Calculated properties

Within HSE06 on r²SCAN+rVV10 geometries, a monolayer of HfSe<sub>2</sub> atop a polar Al<sub>2</sub>Se<sub>3</sub> monolayer isostructural with α-In<sub>2</sub>Se<sub>3</sub> (1×1 on 1×1 cells, the polar layer strained to fit, as the polar layer's dipole switches from away from HfSe2 to toward it) (remark: not checked against measurements) is found to have a change in the valence band offset (HfSe2's edge minus the polar layer's) of -1.951 eV and a change in the mean electrostatic potential at HfSe2's atoms relative to the polar layer's of 1.929 V.